{"compound": "chalcopyrite CuBSe₂", "system": "Ge-on-Cu substitution, 1 in 10", "method": "PBEsol", "net spin magnetic moment per cell [μB]": 0.926, "maximum local spin moment [μB]": 0.211}
{"compound": "rhombohedral CaLa₂CoO₆", "space_group": "R3̄", "system": "neutral La vacancy defect, 30-atom cell", "method": "HISS", "net spin magnetic moment per cell [μB]": 6, "maximum local spin moment [μB]": 2.158}